DFT results

| Formula | Space group | Case | Method | Remark | Result |
|---|---|---|---|---|---|
| Ba₂TiSi₂O₈ | P4bm | Ba-site vacancy (V(Ba)), at the chemical potential limit most favorable to the defect | r²SCAN with HSE06 band edges | further charges may be stable | E_f(q = 0, E_F = E_VBM) 4.70 eV; E_f(q = -1, E_F = E_VBM) 5.64 eV; E_f(q = -2, E_F = E_VBM) 7.63 eV |
| monoclinic zirconia | - | interstitial Li atom (Liᵢ), at the chemical potential limit most favorable to the defect | r²SCAN with HSE06 band edges | - | E_f(q = +1, E_F = E_VBM) -3.29 eV |
| rocksalt calcium oxide | Fm-3m | Ca-site vacancy (V(Ca)), at the chemical potential limit most favorable to the defect | r²SCAN with HSE06 band edges | - | E_f(q = +2, E_F = E_VBM) 4.14 eV; E_f(q = +1, E_F = E_VBM) 4.24 eV; E_f(q = -1, E_F = E_VBM) 4.59 eV; E_f(q = -2, E_F = E_VBM) 6.03 eV |
| P₂S₇ | P2₁/c | N replacing S (N(S)), 4e position (0.03, 0.65, 0.82), grown under conditions most conducive to this defect | r²SCAN+rVV10 with HSE06 band edges | - | E_f(q = +1, E_F = E_VBM) 1.37 eV; E_f(q = 0, E_F = E_VBM) 2.46 eV; E_f(q = -1, E_F = E_VBM) 3.23 eV |
| layered monoclinic germanium disulfide | - | As replacing Ge (As(Ge)), 4e position (0.34, 0.5, 0.7), grown under conditions most conducive to this defect | r²SCAN+rVV10 with HSE06 band edges | - | E_f(q = +1, E_F = E_VBM) -0.62 eV; E_f(q = 0, E_F = E_VBM) 1.00 eV; E_f(q = -1, E_F = E_VBM) 3.16 eV |
| zincblende magnesium telluride | - | Fe replacing Mg (Fe(Mg)), at the chemical potential limit most favorable to the defect | r²SCAN+rVV10 with HSE06 band edges | - | E_f(q = +1, E_F = E_VBM) -0.27 eV; E_f(q = 0, E_F = E_VBM) 0.61 eV; E_f(q = -1, E_F = E_VBM) 3.18 eV |
| Rb₄ThMo₄O₁₆ | C2/c | Rb-site vacancy (V(Rb)), 8f site at (0.23, 0.25, 0.65), most favorable growth conditions for the defect | r²SCAN with HSE06 band edges | - | E_f(q = +1, E_F = E_VBM) 1.48 eV; E_f(q = 0, E_F = E_VBM) 2.02 eV; E_f(q = -1, E_F = E_VBM) 3.43 eV |
| FePS | P2₁/c | P-site vacancy (V(P)), at the chemical potential limit most favorable to the defect | r²SCAN with HSE06 band edges | further charges may be stable | E_f(q = 0, E_F = E_VBM) 2.65 eV; E_f(q = -1, E_F = E_VBM) 3.31 eV; E_f(q = -2, E_F = E_VBM) 4.69 eV; E_f(q = -3, E_F = E_VBM) 6.27 eV |